First-principles data

formula & symmetry & case & method & remark & net magnetization [μB/atom] \\
\hline
CoFeNiPt & No. 119 & (100) slab, film thickness 5.5 Å & HISS & doubtful: the cells may be in different spin or electronic states, so their differences needn't come from the stated change & 1.65 \\